Computed values

Crystal, Symmetry, Theory, Result, measured
LaRhGe3, I4mm, DFT (r2SCAN), D_calc 7.69 g cm⁻³; energy relative to competing phases -54 meV atom⁻¹; E_coh 5.00 eV atom⁻¹; total density of states (TDOS) at E_F 0.31 per eV per atom, -
cobalt blue (CoAl2O4), -, DFT (r2SCAN), D_calc 4.43 g cm⁻³; energy relative to competing phases -12 meV atom⁻¹; E_coh 6.04 eV atom⁻¹, density = 4370 kg/m³ (291 K)
Ti3MoGa2, "Cmmm, orthorhombic", DFT (r2SCAN), D_calc 6.72 g cm⁻³; energy relative to competing phases -28 meV atom⁻¹; E_coh 4.70 eV atom⁻¹; total density of states (TDOS) at E_F 0.29 per eV per atom, -
LaAlH6, R-3m, DFT (r2SCAN), D_calc 3.69 g cm⁻³; energy relative to competing phases -52 meV atom⁻¹; E_coh 3.12 eV atom⁻¹, -